First-principles data

We ran harmonic transition-state theory on r²SCAN+rVV10//rev-vdW-DF2 on the decomposition of the OH adsorbate to H and O adatoms on silicon-terminated NiSi2(111) (remark: the same calculation in rev-vdW-DF2 missed its lab check on barriers) and found that its log10 k_fwd (s⁻¹) at 200 °C is -3.7, its log10 k_fwd (s⁻¹) at 300 °C is -0.9, its log10 k_fwd (s⁻¹) at 400 °C is 1.1 and its log10 of the site-normalized backward rate constant in s⁻¹ at unit coverages, 300 °C is 6.1.
We ran a mean-field microkinetic model on optB88-vdW//rev-vdW-DF2 (worse than guessing on published processes) on the MoHCp(CO)3/(CH3)3CNH2 thermal ALD process for Mo on Mo(110) (doses: 10 Pa for 2 s then 100 Pa for 10 s, with 5 s purges) (remark: this model missed its lab check; the model has no sink for the precursor's carbon, so any that stays limits growth; no growth of Mo, with solid C favoured; that may be false, as this functional puts deposition too far uphill) and found that its net Mo atom uptake per ALD cycle at 100 °C is 0.00 atoms/nm², its net Mo atom uptake per ALD cycle at 200 °C is 0.00 atoms/nm², its net Mo atom uptake per ALD cycle at 300 °C is 0.00 atoms/nm² and its net Mo atom uptake per ALD cycle at 400 °C is 0.00 atoms/nm².
When the reaction O-H* + Hf(NMe2)4 → O-Hf(NMe2)3* + HNMe2 (Hf(NMe2)4 = tetrakis(dimethylamido)hafnium) at a full inhibitor layer of aniline (bound by aniline + OH* → C6H6N* + H2O; 2.7 per nm²), less one molecule per cell, on amorphous MoO3 with 4.1 × 10¹⁴ OH/cm² (model of Mo native oxide) (supercell area of 1.46 nm²) is calculated with r²SCAN+rVV10 (remark: not checked against measurements; one patch of a glass that a learned potential made), the ΔEr for forming the adsorbed products from the non-interacting reactants is -2.96 eV and the reaction energy to the fully separated products, referenced to the separated reactants is -2.08 eV.
When (1-ethyl-1,4-cyclohexadiene)(ethylbenzene)ruthenium adsorbed on a full inhibitor layer of (dimethylamino)trimethylsilane (bound by SiMe3(NMe2) + H* → SiC3H9* + C2H7N; 2.8 per nm²) on a-SiO2 slab with 4.1 surface OH per nm² (supercell area of 1.45 nm²) is calculated with r²SCAN+rVV10 (remark: crowded by its periodic images; one patch of a glass that a learned potential made; the slab has a lower form), the minimum molecule–inhibitor H–H distance is 2.26 Å, the precursor Ru height above the top non-hydrogen atom of the undisturbed layer is 2.8 Å and the adsorbate net charge from Bader analysis is 0.00 e.
When the gas-phase dissociative ionization e⁻ + HfCl(NMe2)2 → HfCl(NMe2) + NMe2⁺ + 2 e⁻ is calculated with ωB97M-V//ωB97X-D3(BJ) (remark: not checked against measurements; the spin-orbit correction may lower a closed shell slightly too much; a ground state's spin is unsure; the ion is taken intact, though it has a lower isomer), the thermodynamic energy threshold E_thr at 0 K is 12.61 eV.
When missing oxygen atom in amorphous In-Ga oxide with an In-to-Ga atomic ratio of 2:1 (sample #3, 180 atoms) is calculated with HISS + transition-state theory with r²SCAN prefactors (remark: a learned potential made the glass; not checked against measurements), the activation energy of the defect's diffusivity at charge +2, 100 to 400 °C is 1.65 eV and the log D0 (base 10, D0 in cm²/s) from the Arrhenius relation D = D0 exp(-Ea/kT), q = +2, 100 to 400 °C is 0.3.
We ran rev-vdW-DF2 on Cl_Ni in NiAl(110) (Al/Ni-terminated, site depth 2.1 Å) and found that its z(Cl) − z(top atoms of clean surface) is -1.55 Å, its displacement Δr of Cl from its nominal lattice site is 0.59 Å, its nearest-neighbor Cl–Ni distance is 2.55 Å, its nearest-neighbor Cl–Al distance is 2.57 Å, its q_Bader(Cl) is -1.06 e and its greatest distance moved by a host atom is 0.50 Å.
When B dopant on the In sublattice at the P-core Lomer dislocation (pure edge) in InP (space group F-43m) (Burgers vector 1/2⟨110⟩, line along ⟨110⟩, glide plane (001), core structure: 5/7 ring, one defect per 16.7 Å of line) is calculated with r2SCAN (remark: this method missed its lab check in Si; the crystal between the cell's cores is strongly sheared), the segregation energy to the dislocation with EF at VBM + 0.37 eV, sign chosen so that positive means attraction is 1.47 eV and the segregation energy to the dislocation with EF at VBM + 0.61 eV, sign chosen so that positive means attraction is 1.47 eV.
When an adatom of Ti on free-standing monolayer InSe is calculated with HSE06 (remark: such values missed their lab check), the (+2/+1) defect level above the top of the valence band is 0.60 eV, the (+2/+1) defect level below the bottom of the conduction band is 1.67 eV, the CTL (+2/+1) w.r.t. vacuum is -5.84 eV, the (+1/0) defect level above the top of the valence band is 1.47 eV, the (+1/0) defect level below the bottom of the conduction band is 0.79 eV and the CTL (+1/0) w.r.t. vacuum is -4.96 eV.
We ran optB88-vdW//r²SCAN+rVV10 on the reaction MoO2Cl2 → MoO2Cl* + Cl* at a full inhibitor layer of butanethiol (bound by BuSH + OH* → C4H9S* + H2O; 5.2 per nm²), less one molecule per cell, on a-InGaZnO4 slab with 6.9 surface OH per nm² (supercell area of 1.16 nm²) (remark: not checked against measurements; one patch of a glass that a learned potential made; the slab has a lower form) and found that its ΔEr for forming the adsorbed products from the non-interacting reactants is -1.03 eV.
When K replacing Mg in rock salt MgO (Δμi = 0 for all elements, relative to the elemental phases) is calculated with HSE06 (remark: not checked against measurements), the defect formation enthalpy with the Fermi energy at midgap is 5.69 eV, the equilibrium charge state for a mid-gap Fermi level is -1 e, the defect formation energy of the 0 charge state for EF at the valence band edge is 8.41 eV and the defect formation energy of the -1 charge state for EF at the valence band edge is 8.96 eV.
We ran r2SCAN on a C interstitial defect in rhombohedral AlF3 (remark: the spin is unsure; a lower state may be missing; the guest may have taken a host atom's site) and found that its N_unpaired (q = +4) is 0.0.
We ran rev-vdW-DF2 on an adlayer of iPr-dad on Co(0001) (1.33 nm² cell, iPr-dad: 1,4-diisopropyl-1,4-diazabutadiene) and found that its Φ at 0.8 adsorbates per nm² is 4.15 eV, its average Bader charge per adsorbate at a coverage of 0.8 nm⁻² is -0.80 e, its Φ at 1.5 adsorbates per nm² is 3.59 eV, its average Bader charge per adsorbate at a coverage of 1.5 nm⁻² is -0.94 e, its Φ at 2.3 adsorbates per nm² is 3.24 eV and its average Bader charge per adsorbate at a coverage of 2.3 nm⁻² is -0.98 e.
We ran optB88-vdW//rev-vdW-DF2 on the H-transfer step from adsorbed CH2 to the Ru(0001) surface, CH2* → CH* + H* (remark: the same calculation in rev-vdW-DF2 missed its lab check) and found that its transition-state energy relative to the adsorbed reactant is 0.08 eV.
We ran harmonic transition-state theory on optB88-vdW//rev-vdW-DF2 on the H-transfer step from adsorbed RhHF5 to the Rh(111) surface, RhHF5* → RhF5* + H* (remark: the same calculation in rev-vdW-DF2 missed its lab check on barriers) and found that its log10 k_fwd (s⁻¹) at 200 °C is 12.6, its log10 k_fwd (s⁻¹) at 300 °C is 12.7, its log10 k_fwd (s⁻¹) at 400 °C is 12.7 and its log10 of the site-normalized backward rate constant in s⁻¹ at unit coverages, 300 °C is 4.6.
When an N dangling bond (backed by two Si) near the interface of Si3N4 on the polar faces of Al0.25Ga0.75N (5.5 Å into the amorphous Si3N4 from interface 1, the metal face, (0001), of Al0.25Ga0.75N against Si3N4, total charge 0, reaction: N• + H2 → N-H + H) is calculated with LC-ωPBE (remark: one path at one site in one model; an end point may not be fully relaxed; the path dips below its end; not checked against measurements), the formation energy of the final state from the neutral dangling bond and gas-phase H2 is -0.05 eV.
When the reaction Al(Me-amd)(CH3)* → Al(CH3)* + Me-amd* on Al-terminated θ-CuAl2(001) (Me-amd: N,N'-dimethylacetamidinate) is calculated with harmonic transition-state theory on optB88-vdW//rev-vdW-DF2 (remark: the same calculation in rev-vdW-DF2 missed its lab check on barriers), the log10 k_fwd (s⁻¹) at 200 °C is 7.3, the log10 k_fwd (s⁻¹) at 300 °C is 8.5, the log10 k_fwd (s⁻¹) at 400 °C is 9.4 and the log10 of the site-normalized backward rate constant in s⁻¹ at unit coverages, 300 °C is 9.9.
When the gas-phase dissociative ionization e⁻ + StBu → tBu⁺ + S + 2 e⁻ (parent molecule: tert-butanethiyl radical) is calculated with r²SCAN-D4//ωB97X-D3(BJ) (remark: not checked against measurements), the thermodynamic energy threshold E_thr at 0 K is 9.59 eV.
We ran PBEsol on wurtzite ZnO doped with Ge (4.17% of cation sites), charge-compensated by cation vacancies (4.17% of cation sites) (0 GPa, Zn44Ge2O48 quasirandom supercell, single configuration) (remark: the same calculation in r2SCAN+rVV10 missed its lab check; the gap is narrow, which makes responses unsure) and found that its high-frequency relative permittivity ε∞ perpendicular to c is 5.07 and its high-frequency dielectric constant parallel to the c axis is 5.13.
We ran HSE06 on a Ta interstitial defect in ZnTe (space group F-43m) (Δμi = 0 for all elements, relative to the elemental phases) (remark: a lower state may be missing; a hybrid suits this metal reservoir poorly; not checked against measurements) and found that its defect formation enthalpy with the Fermi energy at midgap is 4.04 eV, its equilibrium charge state for a mid-gap Fermi level is 2 e, its defect formation energy of the +2 charge state for EF at the valence band edge is 1.71 eV, its defect formation energy of the +1 charge state for EF at the valence band edge is 3.07 eV and its defect formation energy of the 0 charge state for EF at the valence band edge is 4.96 eV.
When Ag impurity in TaN (space group P-6m2) (rich limits from the elemental reference phases or the onset of spontaneous vacancy formation, neglecting secondary compound phases) is calculated with RPBE on r²SCAN geometries (remark: the same calculation in r2SCAN missed its lab check), the Ta-rich equilibrium activation enthalpy of diffusion via V_Ta, with its most stable site as the zero of energy is 5.42 eV and the equilibrium activation energy Q for diffusion via Ta vacancies in the N-rich limit, measured from its lowest-energy site is 3.53 eV.
We ran LDA on P21/c Hf0.5Zr0.5O2 co-doped with 3.12% Al and 3.12% Y on the cation sublattice, charge-compensated by vacancies on 1.56% of O sites (0 GPa, Hf15Zr15AlYO63 quasirandom supercell, single configuration) (remark: not checked against measurements) and found that its calculated band gap (counting any defect levels) is 3.74 eV.
We ran r²SCAN+rVV10 on clean anatase TiO2(101) with adsorbed GeCl4 (adsorbed without dissociation, 0.86/nm²) (remark: not checked against measurements; at best metastable, as a reacted form is lower in r2SCAN+rVV10) and found that its adsorption energy E_ads (negative = exothermic) is -0.71 eV.
We ran r2SCAN on Li interstitial at the (111) coherent twin boundary in C (space group Fd-3m) (net charge +1 e) (remark: not checked against measurements) and found that its segregation energy for the most stable site in the planar fault, with negative values meaning binding is -0.969 eV.
We ran optB88-vdW//r²SCAN+rVV10 on the reaction [CH3S]* + MoCl5 → Cl* + [CH3S]MoCl4* at a full inhibitor layer of methanethiol (bound by MeSH → CH3S* + ½ H2; 6.2 per nm²), less one molecule per cell, on clean (100)-oriented TiN surface (supercell area of 1.78 nm²) (remark: not checked against measurements; from a constrained structure, not a true saddle; the top may be a constrained point on the way into the layer) and found that its apparent activation energy relative to the separated reactants is -1.13 eV.
We ran RPBE//r²SCAN+rVV10 on the reaction Al* + F* + HCOOH(g) → Al(HCOO)* + HF(g) at a top Al atom (originally bonded to 3 F and 3 O) on fluorinated α-Al2O3(0001), with 10.2 F per nm² (in a rebuilt form of the surface, 1.37 nm² cell) (remark: not checked against measurements; the starting site has a lower form; the surface has many rebuilt forms, and lower ones may exist) and found that its reaction energy for uptake of the ligand is -0.24 eV.
We ran rev-vdW-DF2 on the elementary step CH3CH(CH3)NCH2* → CH3CH(CH3)NCH* + H* at the Ni/Si-terminated (111) surface of NiSi and found that its C-H separation at the saddle point for the dissociating bond is 1.54 Å, its magnitude of the imaginary frequency at the transition state in the rigid-slab approximation is 748 cm-1, its q_Bader(ads) at the TS is -1.42 e and its zero-point energy contribution to the forward activation barrier is -0.16 eV.
When the gas-phase reaction TiCp(OMe)3 + H2O → TiCp(OH)(OMe)2 + MeOH is calculated with PBE0-D3(BJ) (remark: not checked against measurements; the barrier from the reactants' complex may be much higher), the single-step enthalpy barrier at 298 K from separated reactants is 26.1 kJ/mol and the activation entropy at 298 K and 1 bar for a single step, relative to separated reactants is -177 J/(mol K).
We ran rev-vdW-DF2 on the reaction cyclo[CH2CH2CH2CHCH]* → cyclo[CH2CH2CHCHCH]* + H* on Al/Co-terminated CoAl(110) (remark: this method missed its lab check) and found that its transition-state energy relative to the adsorbed reactant is 0.48 eV and its saddle-point energy with respect to the gaseous reactant is -0.90 eV.
When a Ga atom (bonded to 5 O; 3.64 Å from the defect) at an O vacancy (charge 0; the missing O was bonded to 1 In, 1 Ga and 2 Zn; nearest metals Zn at 1.6 Å, Ga at 1.8 Å, Zn at 1.8 Å, In at 2.9 Å and Zn at 3.4 Å) in a-In–Ga–Zn–O with cation ratio In:Ga:Zn = 2:1:2 is calculated with LAK on r²SCAN geometries (remark: such values missed their lab check; a learned potential made the glass), the ⁷¹Ga quadrupole coupling constant (C_Q) is 9.8 MHz.
We ran r2SCAN on the I2 stacking fault on (0001) in ZnO (space group P63mc) (repeated every 47 Å) (remark: not checked against measurements) and found that its calculated narrowing of the energy gap Eg is 0.053 eV, its VBM shift relative to the perfect crystal is 0.030 eV and its conduction band offset relative to the perfect crystal (positive upward) is -0.024 eV.
We ran HSE06 on a missing Ga atom in cubic GaAs (charge -2, spin 1/2, about C3v symmetry, nucleus: Ga with 4 As at 2.45 to 2.48 Å, 2.45 Å from the atom with the most spin, mean of 3 alike) (remark: sensitive to the k-mesh; the isotropic part lacks core polarization) and found that its gallium-69 hyperfine parameter along the principal axis of weakest coupling is -30.0 MHz, its intermediate-magnitude principal value of the ⁶⁹Ga hyperfine tensor is -42.1 MHz and its ⁶⁹Ga principal hyperfine coupling constant (largest in magnitude) is -45.8 MHz.